Calculated properties

[PBE+D3(BJ)] CdHg2Te3 in C2 (remark: doubtful): average electron effective mass = 0.34 m_0
[rev-vdW-DF2] GaB5N6 in P-62m, -2.4% biaxial strain in the (11-20) plane, other dimensions held (remark: doubtful): average electron effective mass = 0.71 m_0
[RPBE] orthorhombic MgSiN2 in Pna21, +1% biaxial strain in the (010) plane: average electron effective mass = 0.35 m_0
[DFT (PBEsol)] Sb2Ge3O9, sheet, +0.5% uniaxial strain in its plane, at right angles to a shortest lattice vector: average electron effective mass = 5.43 m_0